Calculated properties

When the dissociation of adsorbed CH3CHC into adsorbed CH2CHC and H on Mo/Si-terminated tetragonal MoSi2(110) is calculated with harmonic transition-state theory on optB88-vdW//rev-vdW-DF2 (remark: the same calculation in rev-vdW-DF2 missed its lab check on barriers), the log10 of the forward rate constant in s⁻¹ at 200 °C is 4.8, the log10 of the forward rate constant in s⁻¹ at 300 °C is 6.1, the log10 of the forward rate constant in s⁻¹ at 400 °C is 7.0 and the log10 of the backward rate constant in site⁻¹ s⁻¹ at 300 °C and unit coverages is 6.5.

When the reaction Ir(EtCp)* → Ir* + (EtCp)* on Ir(211) is calculated with harmonic transition-state theory on optB88-vdW//rev-vdW-DF2 (remark: the same calculation in rev-vdW-DF2 missed its lab check on barriers; an adsorbate's ring lies on the surface, and has nearly left its metal; the saddle has no imaginary mode on a rigid slab; the barrier may be too low, as DFT didn't follow the whole path; a much lower path may exist), the log10 of the forward rate constant in s⁻¹ at 200 °C is -1.0, the log10 of the forward rate constant in s⁻¹ at 300 °C is 1.6 and the log10 of the forward rate constant in s⁻¹ at 400 °C is 3.4.